low-density non-crystalline InGaZnO$_{4}$ (mass density 5.53 g/cm³), O atom (bonded to 1 In, 1 Ga and 1 Zn at 1.86 to 2.05 Å), melt-quench model no. 3, without defects / HSE06 on r2SCAN geometries (remark: such values missed their lab check; a learned potential made the glass) / C_Q(¹⁷O) 5.09 MHz
non-crystalline In–Ga–Zn oxide with [In]:[Ga]:[Zn] = 1:2:1, O atom (bonded to 2 In and 2 Ga; 2.74 Å from the defect) at an O vacancy holding two H (charge 0; as two H on metals; the missing O was bonded to 3 In; nearest metals In at 2.1 Å, In at 2.1 Å, In at 2.1 Å, Ga at 3.2 Å and Zn at 3.7 Å) / r²SCAN (remark: such values missed their lab check; a learned potential made the glass) / C_Q(¹⁷O) -2.26 MHz / electric field gradient asymmetry parameter 0.84